DFT results

crystal & symmetry & system & functional & remark & result & expt. \\
\hline
tetragonal ScKTe₂ & P4̄2₁m & - & DFT-r2SCAN & - & lowest ω_opt(Γ) (< 0 if imaginary) -92.23 cm-1 & - \\
Hf2ZrSSe5 & Cm & -2% biaxial strain in the (001) plane & r2SCAN+D3(BJ) & without LO-TO splitting & ω_max(Γ) 306 cm-1 & - \\
orthorhombic FrK₃Cl₄ & Cmmm & - & HSE06+BSE & - & lowest direct exciton binding energy 0.995 eV; energy of the first bright exciton 4.925 eV; refractive index n at 589 nm with electron-hole interaction 1.710 & - \\
Nb2ZrTiN4 & P3m1 & - & DFT-r2SCAN & - & intrinsic resistivity at 300 K 67.0 μΩ·cm & - \\
hexagonal chromium mononitride (CrN) & P6̄2m & - & DFT-r2SCAN & - & average DOS within approximately ±0.2 eV of the Fermi level 0.418 states/eV per atom; spin polarisation of the electronic states near the Fermi level 59.82 %; largest single-site spin moment (m_max) 1.382 μB & CrN (phase not stated): ordered moment = 2.36 μB (for Cr, 4.2 K, low-temperature distorted phase, neutron diffraction) \\
orthorhombic MgSnZn₂O₄ & Pmm2 & - & SCAN & doubtful: it includes the strain energy of another functional's geometry & heat of formation -1.72 eV/atom & - \\
monoclinic InAlBAs₃ & Cm & - & DFT-r2SCAN & - & lattice constant a 12.95 Å; cell parameter along the b axis 3.847 Å; c 5.631 Å; ρ_calc 4.959 g/cm³; average nearest-neighbor distance ⟨dNN⟩ 2.252 Å; angle between the a and c axes of the conventional cell 115.7 degrees & - \\
Ba3Y2S6 & I4/mmm & - & DFT (LDA) & - & volume per atom 28.4 Å³ per atom & - \\
hexagonal Y₃IrCu₂Al₃ & P6̄2m & - & DFT (LDA) & - & average DOS within approximately ±0.2 eV of the Fermi level 0.846 states/eV per atom & - \\
rhombohedral ScIn₃BN₅ & R3m & - & DFT-PBEsol & - & effective mass of electrons 0.11 m₀ & - \\
tetragonal NbSbP₂O₁₀ & P4mm & +1.6% (001) biaxial strain, out-of-plane dimension fixed & DFT-r2SCAN & - & ε(0) 11.9 & - \\
monoclinic MgZnO₂ & Cm & - & MACE-MPA-0 (machine-learned potential) & - & volume per atom 12.3 Å³ per atom & - \\
tetragonal LaHf₂Al₄ & I4/mmm & - & MACE-MPA-0 (machine-learned potential) & without LO-TO splitting & ω_max(Γ) 281 cm-1 & - \\
D03-ordered triiron aluminide & - & biaxially strained by +2% in the (001) plane & TASK & - & average DOS within approximately ±0.2 eV of the Fermi level 0.580 states/eV per atom; avg. Fermi velocity vF 4.347 10⁵ m/s; spin polarisation of the electronic states near the Fermi level -50.36 %; largest single-site spin moment (m_max) 2.707 μB & unstrained Fe3Al (D03, Fm-3m): ordered moment = 1.46 μB (for Fe, 298 K, A site, neutron diffraction) \\
tetragonal Pb₄GeTe₅ & I4/mmm & - & MACE-MPA-0 (machine-learned potential) & - & heat of formation -0.34 eV/atom & - \\
hexagonal YRuSi & P6̄m2 & - & BEEF-vdW & - & average DOS within approximately ±0.2 eV of the Fermi level 0.865 states/eV per atom; avg. Fermi velocity vF 3.336 10⁵ m/s & - \\
In3GaAl2As6 & P-4m2 & on the lattice of In3GaAl2Sb6 & PBE0+SOC & doubtful: the k-mesh, or the interpolation on it, may be too coarse & calculated Eg (direct) 0.583 eV & - \\
rhombohedral ScBN₂ & R3m & - & HSE06+BSE & - & lowest direct exciton binding energy 0.330 eV; energy of the first bright exciton 2.820 eV; refractive index n at 589 nm with electron-hole interaction 2.789 & - \\
tetragonal BaRu₂C₂ & I4/mmm & - & DFT-PBEsol & - & lowest ω_opt(Γ) (< 0 if imaginary) 69.08 cm-1 & - \\
tetragonal FeCuZn₆ & P4/mmm & - & LDA (VWN) & not the ground state & average DOS within approximately ±0.2 eV of the Fermi level 0.482 states/eV per atom; spin polarisation of the electronic states near the Fermi level -40.81 %; largest single-site spin moment (m_max) 1.916 μB & - \\
tetragonal Pd₂Ni₂GeSi & P4mm & - & r2SCAN+rVV10 & - & volume per atom 12.9 Å³ per atom & - \\
beta′-TiCu₄ & - & - & PET-MAD-S 1.6 (machine-learned potential) & - & VRH shear modulus G 62.81 GPa; modulus of elasticity (Hill average) 164.9 GPa; elastic stiffness constant C11 203.2 GPa; elastic stiffness constant C12 111.4 GPa; elastic stiffness constant C13 124.3 GPa; elastic stiffness constant C33 190.6 GPa & - \\
monoclinic SnSi₆C & Pm & biaxially strained by -1.5% in the (100) plane & r2SCAN+rVV10 & - & strain energy 6.368 meV/atom; average in-plane stress (tensile positive) -3.767 GPa & - \\
CeAu2Al & Fm-3m & - & PET-OMat-S (machine-learned potential) & - & lowest ω_opt(Γ) (< 0 if imaginary) 62.80 cm-1 & - \\
rhombohedral Pd₃Si₂ & R3̄m & biaxially strained by +2.4% in the (0001) plane & DFT-PBEsol & - & volume per atom 14.5 Å³ per atom & - \\
orthorhombic Cd₂Zn₃S₂Se₃ & Imm2 & - & DFT-r2SCAN & - & ε(0) 9.6 & - \\
tetragonal CsRb₂KH₄ & P4/mmm & - & DFT-r2SCAN & - & heat of formation -0.25 eV/atom & - \\
hexagonal YTlSSe & P6̄m2 & ε_[0001] = -1.2%, uniaxial & DFT-r2SCAN & - & ε(0) 20.8 & - \\
trigonal AsSeCl & P3m1 & - & revM11 & - & calculated Eg (direct) 5.972 eV & - \\
trigonal Ta₃TiV₂C₆ & P3m1 & - & PET-OMAD-S (machine-learned potential) & - & bulk modulus B0 289 GPa & - \\
B11 TiAu & - & ε_[001] = +0.8%, uniaxial & HISS & - & lowest ω_opt(Γ) (< 0 if imaginary) 108.7 cm-1 & - \\
Sr2CuAgAl4Si2 & C2 & - & DFT-HSE06 & - & average DOS within approximately ±0.4 eV of the Fermi level 0.194 states/eV per atom; VRH shear modulus G 52.19 GPa; modulus of elasticity (Hill average) 124.9 GPa; frequency of the highest optical mode at Γ in the computed cell 380.1 cm-1; mixing energy relative to SrAgAl₂Si and SrCuAl₂Si in the Imm2 structure -1.230 meV/atom; Hill-averaged Poisson ratio 0.196 & - \\